{"compound": "the reaction HCOOH* → HCO* + OH* on Ru(0001) precovered with 4.9 C2H5 per nm²", "system": "1.02 nm² cell", "method": "RPBE//rev-vdW-DF2", "remark": "the layer has a lower arrangement that the search missed; the search may have missed a lower arrangement of the layer", "activation barrier for the back reaction starting from separately adsorbed products [eV]": 0.71, "change in apparent activation energy relative to the clean surface, both measured from the gas phase [eV]": 0.66}
{"compound": "N on Si's site with added H near the interface of SiO2 on Si0.75Ge0.25(001) strained to Si", "system": "in the Si0.75Ge0.25, 3.8 Å away from interface 1", "method": "TASK", "remark": "one site in one model; one charge is only metastable; the passivant doesn't stay bonded at the defect; the same calculation in HSE06 missed its lab check", "(0/-1) charge transition level above the VBM of Si0.75Ge0.25 [eV]": 0.96}
{"compound": "PF3 on (010)-oriented NiSi with a mixed Ni/Si terminating layer (crystal axes chosen so that b < a < c)", "method": "RPBE//rev-vdW-DF2", "remark": "the same calculation in rev-vdW-DF2 missed its lab check on binding energies", "harmonic Gibbs free energy of adsorption at 10 Pa and 200 °C [eV]": 0.76, "harmonic Gibbs free energy of adsorption at 10 Pa and 300 °C [eV]": 1.01, "harmonic Gibbs free energy of adsorption at 10 Pa and 400 °C [eV]": 1.25}
{"compound": "Pd(111) with its terrace covered by 1.0 Br per nm²", "system": "etch step *Pd + *Br → PdBr(g) (the Pd is an adatom, and takes Br from the terrace), lateral cell area of 1.05 nm²", "method": "r²SCAN+rVV10", "remark": "r2SCAN+rVV10's magnetism here may be an artefact; the open-shell product is less sure", "zero-point correction to the reaction energy to the separated products [eV]": -0.03}
{"compound": "amorphous InGaZnO4 quenched at 3 K/ps", "system": "O atom (neighbours Ga at 1.86 Å (which has 5 O), In at 2.10 Å (5 O), In at 2.10 Å (5 O); 2.57 Å from the defect) at an O vacancy (charge 0; the missing O was bonded to 3 In and 1 Zn; nearest metals In at 1.4 Å, In at 2.0 Å, In at 2.7 Å, Zn at 2.7 Å and Ga at 3.1 Å), broadening = 1 eV, energy calibrated to expt. ZnO peak", "method": "LAK with a full core hole on r²SCAN geometries", "remark": "such values missed their lab check; a learned potential made the glass; it may ionize in a larger cell", "O K-edge XANES onset energy at σ = 0.25 Mb [eV]": 531.37, "O K-edge absorption centroid position in the 528–548 eV window [eV]": 538.54, "O K-edge XAS peak position (1st of 3 peaks) [eV]": 534.1, "energy position of oxygen K-edge XANES peak 2 of 3 [eV]": 536.3, "energy of the 3rd of 3 absorption maxima at the oxygen K edge [eV]": 538.9}
{"compound": "amorphous multicomponent oxide with In, Ga and Zn cations in a mole ratio of 5:1:3", "system": "random atom, defects: none", "method": "r²SCAN ΔSCF", "remark": "not checked against measurements; a learned potential made the glass", "O 1s core-level binding energy shift relative to the O average in the defect-free film, averaged over the 8 sites bonded to 3 In and 1 Zn [eV]": -0.12, "average O 1s chemical shift for oxygen bonded to 1 In, 1 Ga and 2 Zn (3 sites, relative to the mean oxygen binding energy in the defect-free film) [eV]": 0.24, "O 1s core-level binding energy shift relative to the O average in the defect-free film, averaged over the 3 sites bonded to 1 In and 3 Zn [eV]": -0.04, "average Zn 2p chemical shift from the mean zinc binding energy in the defect-free film (12 sites) [eV]": -0.06, "Zn 2p core-level binding energy shift relative to the Zn average in the defect-free film (minimum over 12 sites) [eV]": -0.39}
{"compound": "p(2×2) asymmetric-dimer reconstruction of clean Ge(100)", "system": "C atom (bonded to 3 H and Al; one of 2 alike) of intact adsorbed AlMe2Cl, adsorbed at a surface density of 0.78 × 10¹⁴ per cm²", "method": "HSE06 ΔSCF on r²SCAN+rVV10 geometries", "remark": "its lab check passed, but had no case like this; at best metastable, as a reacted form is lower", "E_B(C 1s) (adsorbate-free surface E_vac = 0, calibrated to one experimental line) [eV]": 288.05}
{"compound": "clean (110) surface of AlAs", "system": "reaction As4(g) → As4* (adsorption of a growth species), periodic cell with a 1.36 nm² cross section", "method": "r²SCAN+rVV10", "remark": "not checked against measurements", "energy of adsorption (negative = bound) [eV]": -0.86}
{"compound": "amorphous multicomponent oxide with In, Ga and Zn cations in a mole ratio of 1:3:2", "system": "O atom (bonded to 3 Ga; 3.94 Å from the defect) at interstitial H (charge +1; as a hydroxyl; nearest metals Zn at 2.3 Å, Ga at 2.3 Å, Zn at 2.8 Å, Ga at 2.9 Å and Ga at 3.0 Å)", "method": "HSE06 on r²SCAN geometries", "remark": "such values missed their lab check; a learned potential made the glass; includes a lasting rearrangement of the glass", "NQCC C_Q for ¹⁷O [MHz]": 6.59}
{"compound": "indium zinc oxide (amorphous, 5 In per 1 Zn)", "system": "O atom (bonded to 3 In; 3.73 Å from the defect) at interstitial H (charge -1; as a hydroxyl; nearest metals In at 2.5 Å, In at 2.6 Å, In at 2.6 Å, In at 2.8 Å and In at 2.9 Å)", "method": "r2SCAN meta-GGA", "remark": "not checked against measurements; a learned potential made the glass; it may ionize in a larger cell; metals trap two of the electrons, and in HSE06 such forms are almost never as stable as charge +1; without the cell's charged background, about 0.2 eV higher per unit of positive charge; with the core hole its sign may differ", "initial-state O 1s core-level binding energy shift relative to the O average in the defect-free film [eV]": -0.31, "change in the atom's initial-state O 1s binding energy on introducing the defect [eV]": 0.13}
{"compound": "otherwise H-covered Si(110)", "system": "band of the bend of SiH bonded to three Si (8 modes per cell) beside the reacting site before the step SnCl4(g) → SnCl3* + Cl* (at two bonded surface atoms (bare Si and bare Si)), 1.3 nm² cell", "method": "r²SCAN+rVV10", "lowest harmonic frequency in the band [cm-1]": 605, "harmonic frequency ω of the band's highest-frequency mode [cm-1]": 642}
{"compound": "cubic rocksalt (B1) Al0.67Sc0.33N with magnesium and hafnium substituting 4.17% and 4.17% of the cations, respectively", "system": "fully relaxed, single Al28Sc16Hf2Mg2N48 SQS", "method": "r²SCAN+rVV10", "unit-cell volume per cation site [Å3]": 19.18}
{"compound": "gas-phase ligand exchange W((CH3)3CN)2(N(CH3)2)2 + BH3 → WH((CH3)3CN)2(N(CH3)2) + BH2N(CH3)2", "method": "transition-state theory with Eckart tunneling on r²SCAN-D4//ωB97X-D3(BJ)", "remark": "not checked against measurements; in ωB97M-V at 300 °C it's limited by collisions, so only an upper bound; overstated, as the saddle lies below the reactants", "log10 of the high-pressure-limit rate constant (cm³ molecule⁻¹ s⁻¹) at 100 °C": -9.2, "log10 of the high-pressure-limit rate constant (cm³ molecule⁻¹ s⁻¹) at 200 °C": -9.2, "log10 of the high-pressure-limit rate constant (cm³ molecule⁻¹ s⁻¹) at 300 °C": -9.1, "log10 of the high-pressure-limit rate constant (cm³ molecule⁻¹ s⁻¹) at 400 °C": -9.1}
{"compound": "layered hexagonal (held flat) GaN with Zn on 12.5% of the cation sites and Ge on 12.5% of the cation sites", "system": "stress-free, one quasi-random Ga36Zn6Ge6N48 cell", "method": "r2SCAN meta-GGA", "remark": "not checked against measurements", "total energy difference with respect to the wurtzite phase [meV per formula unit]": 457.8}
{"compound": "hydroxylated monoclinic HfO2(001), with 7.6 bridging OH per nm²", "system": "surface Hf atom (bonded to 6 O; 1.5 Å below the adsorbate-free surface's top heavy atom) beside the adsorbed product of the step O-H* + (O)2HfCl2* → (O)3HfCl* + HCl (earlier: HfCl4 binds at O-H and loses Cl as HCl, then the grafted group loses Cl as HCl to another O-H), coverage 0.95 per nm²", "method": "r²SCAN ΔSCF on r²SCAN+rVV10 geometries", "remark": "its lab check passed, but had no case like this; its calibration, in a metal, may not carry over; the product may have lower forms; less sure for a transition metal in a compound", "E_B(Hf 4f7/2) (adsorbate-free surface E_vac = 0, calibrated to one experimental line) [eV]": 21.15}
{"compound": "acidic In–P hydrolysis (cluster: In(OH)2(H2O)-PH2, model for: InP, etchant: aq. H3O⁺)", "system": "cluster-continuum, 1 added explicit waters, etchant at 1 M, hydrolysis path", "method": "ωB97M-V/SMD//B3LYP-D4", "remark": "this method missed its lab check; includes the metal's uptake of water; the metal may hold too few waters; with so few waters the separated reactants lie too high, so the etchant seems too reactive", "reactant complex (RC) electronic energy relative to infinitely separated reactants [kJ/mol]": -107.3, "electronic energy of the first transition state relative to the separated reactants (2 H transfers) [kJ/mol]": 1.1, "electronic energy of the intermediate relative to the separated reactants (with the bond whole and no new group other than water on the metal) [kJ/mol]": -70.2, "electronic energy of TS2 (In-P bond cleavage) relative to the separated reactants [kJ/mol]": -56.5, "electronic energy of the post-reactive complex measured from the reactants at infinite separation [kJ/mol]": -58.2}
{"compound": "OH-terminated MgO(111) with a bridging OH density of 13.1 nm⁻²", "system": "F atom (bonded to W; one of 6 alike) of intact adsorbed WF6, adsorbed at a surface density of 1.09 × 10¹⁴ per cm²", "method": "PBEsol ΔSCF on r²SCAN+rVV10 geometries", "remark": "its lab check passed, but had no case like this; at best metastable, as a reacted form is lower; a bond of the surface opens; less sure, as electrons probably drifted into a level that the hole pulls down", "E_B(F 1s) (adsorbate-free surface E_vac = 0, calibrated to one experimental line) [eV]": 687.26}
{"compound": "aqueous-phase hydrolysis of the Si-O linkage by water in the SiF3-OSiH3 cluster representing SiO2", "system": "6 additional explicit water molecules, pure water, associative mechanism", "method": "ωB97M-V/C-PCM//B3LYP-D4", "remark": "this method missed its lab check; no saddle was found, so a constrained structure stands in for it", "Gibbs free energy change at 25 °C from the separated reactants to transition state 1 (Si-O bond-forming step) [kJ/mol]": 30.9, "Gibbs free energy at 25 °C of the 3rd activated complex (Si-O bond scission plus 2 hydrogen transfers) minus that of the isolated reactants [kJ/mol]": 33.6}
{"compound": "monoclinic ZrO2", "space_group": "P21/c", "system": "Ca on Zr's site next to Ta on Zr's site, charge -2, spin 1/2, about C1 symmetry, nucleus: Zr with 7 O at 1.98 to 2.34 Å, 3.9 Å from the atom with the most spin", "method": "r²SCAN on HSE06 geometries", "spin-up minus spin-down electron count in the atom's Voronoi cell [electrons]": 0.045}
{"compound": "GaSe-type Ga2SSe bilayer in AbbA BccB stacking with the layers facing each other through their Se planes, each layer Se-Ga-Ga-S from the interface outward", "system": "sites labeled bottom to top, uppercase for anions and lowercase for cations", "method": "rev-vdW-DF2 with spin-orbit coupling", "remark": "not checked against measurements", "E_VBM relative to the top-surface vacuum level, at k = Γ + 0.17(K − Γ) [eV]": -6.021, "wavefunction weight on layer 1 from the bottom at the valence band edge E_v [%]": 47, "wavefunction weight on layer 2 from the bottom at the valence band edge E_v [%]": 53, "conduction band minimum at Γ relative to the top vacuum level [eV]": -4.418, "fraction of the CBM state localized on layer 1 from the bottom [%]": 51, "fraction of the CBM state localized on layer 2 from the bottom [%]": 49}
{"compound": "O3 adsorbed on bare TiC(100)", "system": "coverage 0.82 per nm², intact", "method": "r²SCAN+rVV10", "remark": "at best metastable, as a reacted form is lower in r2SCAN+rVV10", "q_ads (Bader, net) [e]": -0.93, "ΔΦ_ads [eV]": 0.65}
{"compound": "gas-phase ligand exchange between InH2F and AlH3 to form InH3 and AlH2F", "method": "PW6B95-D3(BJ)//ωB97X-D3(BJ)", "remark": "not checked against measurements", "enthalpy of reaction at 298 K [kJ/mol]": -108.8}
{"compound": "S vacancy near the interface of amorphous Al2O3 on one-layer MoS2", "system": "1.5 Å into the monolayer MoS2 from interface 2, total charge +1, reaction: H in the S vacancy → the vacancy + H on a nearby anion", "method": "HSE06+D3(BJ) + transition-state theory with a kT/h prefactor", "remark": "one path at one site in one model; not checked against measurements", "log10 of the ZPE-corrected forward rate constant in s⁻¹ at 125 °C": -8.0, "log10 of the ZPE-corrected forward rate constant in s⁻¹ at 400 °C": 0.8, "base-10 logarithm of the reverse rate constant (s⁻¹) including zero-point energy at 125 °C": -23.5, "base-10 logarithm of the reverse rate constant (s⁻¹) including zero-point energy at 400 °C": -8.4}
{"compound": "HI adsorbed on the Rh(111) surface precovered with 3.0 × 10^14 CH2CHCH2/cm²", "system": "simulation cell of 1.01 nm² in the surface plane", "method": "RPBE//rev-vdW-DF2", "remark": "the same calculation in rev-vdW-DF2 missed its lab check on clean surfaces; an adsorbed state may be short-lived", "energy of adsorption (negative = exothermic) [eV]": 0.32, "E_ads − E_ads(clean surface), positive if weaker [eV]": 0.47}